DFT results

- Ir(EtCp)(chd) adsorbed on Ir(111), chd: 1,3-cyclohexadiene: detailed balance with unit sticking on optB88-vdW//rev-vdW-DF2 (remark: the same calculation in rev-vdW-DF2 missed its lab check on binding energies) log10 of the thermal desorption rate constant k_des in s⁻¹ at 200 °C 3.9, log10 of the thermal desorption rate constant k_des in s⁻¹ at 300 °C 6.4, log10 of the thermal desorption rate constant k_des in s⁻¹ at 400 °C 8.2
- a free-standing (011) film of 8 cation layers cut from polar orthorhombic (Pca21) HfO2, polar axis c, at +1.5% biaxial strain, bare: r2SCAN+rVV10 (remark: not checked against measurements; includes the effect of the field from its faces' net charge; it may have no barrier to the lower form; only metastable) surface excess energy per unit area, averaged over both sides and referenced to the equally strained crystal 2.086 J/m2, energy relative to the unstrained bulk monoclinic (P21/c) phase 685.8 meV per cation, E − E_min (E_min: lowest energy found for this film) 83 meV per cation
- bixbyite diindium trioxide in Ia-3, Cu interstitial: r2SCAN with HSE06 band edges (remark: a lower state may be missing) lowest stable charge state q 0.00 e
- pair of neutral S and Ta atoms in vacuum, lowest electronic state found, positive if the Ta end is positive: scalar-relativistic r2SCAN dipole at 2 Å internuclear separation 3.04 D
- electron-attachment-induced dissociation of gaseous YBr into Br⁻ and a neutral yttrium atom: ωB97M-V//ωB97X-D3(BJ) (remark: not checked against measurements; an atom's spin-orbit lowering may be too small) thermodynamic threshold energy at 0 K 1.21 eV
- α-aluminum(III) oxide in R-3c, N dopant on an O site complexed with a Cl dopant on an O site, charge 0: r2SCAN meta-GGA (remark: such values missed their lab check) initial-state O 1s BE shift vs. pristine bulk (one atom, 2.3 Å from defect center) -0.28 eV, oxygen 1s initial-state core-level shift (CLS) in binding energy with respect to the pristine crystal, for the one atom with the lower value among 2 inequivalent types 2.4 Å from the center of the defect -0.16 eV, O 1s BE(defective) − BE(pristine), initial state only, single atom, higher-valued of 2 kinds of site at 2.4 Å from the defect centre 0.00 eV, oxygen 1s initial-state core-level shift (CLS) in binding energy with respect to the pristine crystal, for the one atom with the lower value among 2 inequivalent types 3.0 Å from the center of the defect -0.02 eV, O 1s BE(defective) − BE(pristine), initial state only, single atom, higher-valued of 2 kinds of site at 3.0 Å from the defect centre 0.07 eV, initial-state O 1s BE shift vs. pristine bulk (one atom, 3.2 Å from defect center) -0.10 eV
- amorphous SiO2 with a surface OH density of 4.1 nm⁻², surface O atom (bonded to Si, and to Al of the adsorbate; 0.5 Å below the adsorbate-free surface's top heavy atom; one of 2 alike) beside the adsorbed product of the step O-H* + O-AlMe(OiPr)* → (O)2Al(OiPr)* + CH4 (earlier: AlMe2(OiPr) monomer binds at O-H and loses Me as CH4), coverage 0.69 per nm²: r2SCAN ΔSCF on r2SCAN+rVV10 geometries (remark: its lab check passed, but had no case like this; one small patch, and a learned potential made the glass; the surface is metastable, as it has a lower form; the product may have lower forms) O 1s BE (vs. E_vac of the adsorbate-free surface, one-point calibration to experiment) 537.34 eV, binding energy offset of the oxygen 1s photoemission peak from the substrate's own peak -0.87 eV, O 1s core-level shift excluding final-state screening, relative to the same line of the substrate -1.00 eV, final-state component of the O 1s CLS (referenced to the substrate line) 0.13 eV
- clean molybdenum (110) versus OH-terminated amorphous SiO2 (4.1 OH/nm²), initial uptake of MoOCl4 after the inhibitor bis(dimethylamino)dimethylsilane (100 Pa; a layer with a one-molecule gap in each cell wherever it stays), precursor at 10 Pa: transition-state theory on rev-vdW-DF2//r2SCAN+rVV10 (no better than guessing on published processes) (remark: this method missed its lab check on sticking probabilities; first steps on ideal surfaces, not a film's selectivity; one patch of a glass that a learned potential made; the slab has a lower form; this approach missed its lab check on selectivity; uptake on Mo(110) is rough) log10[uptake rate on Mo(110) / uptake rate on SiO2] at 250 °C 7.3
- the aqueous reaction HF + SiH(OH)3 → SiF(OH)3 + H2, undissociated molecules at 1 mol/L in pure water, no explicit solvent: DLPNO-CCSD(T)/CBS//B3LYP-D4 plus ωB97M-V/SMD solvation (remark: checked against only a few measurements; the continuum hydrates HF too weakly) ΔG of reaction (25 °C) -122.8 kJ/mol
- InF3(01-12), top In atom (originally bonded to 6 F) carrying 3 HCOO (the surface has 3 F fewer), 1.17 nm² cell: r2SCAN+rVV10 (remark: a state may be metastable) atoms-in-molecules (AIM) Bader charge of In 2.18 e, total Bader charge on the ligands -1.94 e, Δz of the In atom (positive outward) 0.09 Å, shortest In-surface bond distance, d_min 2.06 Å, number of surface bonds retained by the In atom 3
- dinickel silicide(011) surface in Pnma, outer planes as cut: Ni2/Ni2/Ni2/Ni2 at depths of 0.0/0.9/1.2/2.0 Å, axes: 5.0 × 3.7 × 7.0 Å: optB88-vdW//rev-vdW-DF2 (remark: not checked against measurements) WF 4.6 eV; vs expt.: Ni2Si (Pnma): work function = 4.9 eV
- molybdenum in Im-3m, shear displacement by [001] across the (100) plane: r2SCAN meta-GGA (remark: not checked against measurements) unstable stacking energy, atoms relaxed only perpendicular to the fault plane 2989 mJ/m², position of the unstable stacking fault as a fraction of the slip vector (normal relaxation only) 0.5, τ_max (relaxed only along the normal) 30.57 GPa